compound & system & method & remark & reaction energy with each species adsorbed separately [eV] \\
\hline
reaction cyclo[CH(O)CHCHCHCH]* → (Cp)* + O* on Rh(111) precovered with 9.9 O per nm² & surface cell area 1.01 nm² & r2SCAN+rVV10//rev-vdW-DF2 & not checked against measurements; the layer rearranges into a higher form than its reference, and a lower one may exist; the search may have missed a lower arrangement of the layer; the slab's lower magnetic state isn't used & -0.65 \\